PBEsol ΔSCF on r2SCAN+rVV10 geometries predicts that a surface Ge atom (bonded to 2 Si and Ge, and to Hf of the adsorbate; 0.2 Å below the adsorbate-free surface's top heavy atom; one of 2 alike) beside intact adsorbed HfCl4 on p(2×2) asymmetric-dimer phase of clean Si<sub>0.5</sub>Ge<sub>0.5</sub>(100) (at a coverage of 0.82/nm²) (remark: its lab check passed, but had no case like this; one random arrangement of the alloy; a 3p hole stands in for the 3d one) has a Ge 3d5/2 BE (vs. E<sub>vac</sub> of the adsorbate-free surface, one-point calibration to experiment) of 33.50 eV and a Ge 3d5/2 core-level shift with respect to the substrate line of -0.42 eV.